Computed values

Q: What does rev-vdW-DF2 give for the CoSi2(110) slab with one Zr atom substituted at the Co site 1.9 Å below its Co/Si-terminated surface (optimized geometry has Zr off its nominal site) (remark: a host atom moved far off its site)?
A: The height h of Zr above the top atoms of the bare surface is -0.68 Å, the displacement Δr of Zr from its nominal lattice site is 1.25 Å, the distance between Zr and the closest Si atom is 2.71 Å, the distance between Zr and the closest Co atom is 3.26 Å, the partial charge on Zr from Bader analysis is 1.32 e and the maximum host-atom displacement is 1.35 Å.